Calculations on HCO adsorbed on the (10-15) surface of ruthenium precovered with 1.2 dmpd per nm² (1.69 nm² cell, dmpd: 2,4-dimethylpentadienyl) with r2SCAN+rVV10//rev-vdW-DF2 (remark: the same calculation in rev-vdW-DF2 missed its lab check on clean surfaces; the clean surface's cell may differ in width) yield a ΔE_ads relative to the clean surface (positive = weaker adsorption) of -0.03 eV.
With r2SCAN+rVV10//rev-vdW-DF2, we obtain for RhCl(CO)2 adsorbed on Si-terminated MnP-type RhSi(011) (axes b < a < c) precovered with 7.6 Cl per nm² (1.58 nm² cell) (remark: the same calculation in rev-vdW-DF2 missed its lab check on clean surfaces; the layer rearranges into a higher form than its reference, and a lower one may exist; an adsorbed state may be short-lived; it may split as it lands) a ΔE_ads relative to the clean surface (positive = weaker adsorption) of 1.48 eV.
With r2SCAN+rVV10//rev-vdW-DF2, we obtain for the SiCl₄/CoSi(100) adsorption system (Co/Si-terminated, 3.4 CH₂CHCH₂/nm² preadsorbed) (1.17 nm² surface supercell) (remark: the same calculation in rev-vdW-DF2 missed its lab check on clean surfaces; the slab's lower magnetic state isn't used; it binds differently on the clean surface) a ΔE_ads relative to the clean surface (positive = weaker adsorption) of 0.31 eV.
With RPBE//rev-vdW-DF2, we obtain for CH₃ adsorbed on the (211) surface of rhodium precovered with 1.7 hfac per nm² (1.78 nm² cell, hfac: hexafluoroacetylacetonate) (remark: the same calculation in rev-vdW-DF2 missed its lab check on clean surfaces; the layer has a lower arrangement that the search missed; the search may have missed a lower arrangement of the layer; the clean surface's cell may differ in width) a ΔE_ads relative to the clean surface (positive = weaker adsorption) of -0.04 eV.
With r2SCAN+rVV10//rev-vdW-DF2, we obtain for SiH₃SiHSiH₃/TaSi₂(10-12) (Si-terminated, Si precoverage 11.8 nm⁻²) (1.53 nm² surface supercell) (remark: the same calculation in rev-vdW-DF2 missed its lab check on clean surfaces; an adsorbate has partly split; an adsorbed state may be short-lived) a ΔE_ads relative to the clean surface (positive = weaker adsorption) of 0.27 eV.
With RPBE//rev-vdW-DF2, we obtain for CH₃C(CH₂)NC(ads) on (Ni,Si)-terminated NiSi(111) (Si precoverage = 13.0 atoms/nm²) (1.16 nm² surface supercell) (remark: the same calculation in rev-vdW-DF2 missed its lab check on clean surfaces; the surface itself rearranges; the clean surface was searched harder than the layer) a ΔE_ads relative to the clean surface (positive = weaker adsorption) of 0.30 eV.
Calculations on SiH₃N(CH₃)₂ on CH₂CHCH₂-covered, Si-terminated CoSi₂(111) (CH₂CHCH₂ coverage 6.3 nm⁻²) (1.12 nm² surface supercell) with r2SCAN+rVV10//rev-vdW-DF2 (remark: the same calculation in rev-vdW-DF2 missed its lab check on clean surfaces; the surface itself rearranges; the search may have missed a lower arrangement of the layer; it binds differently on the clean surface) yield a ΔE_ads relative to the clean surface (positive = weaker adsorption) of 0.74 eV.
Calculations on MoO₂(C5H7O2)2 on the Mo(110) surface precovered with 14.3 Al per nm² (1.75 nm² cell, acac: acetylacetonate) with r2SCAN+rVV10//rev-vdW-DF2 (remark: the same calculation in rev-vdW-DF2 missed its lab check on clean surfaces; an adsorbed state may be short-lived) yield a ΔE_ads relative to the clean surface (positive = weaker adsorption) of 0.67 eV.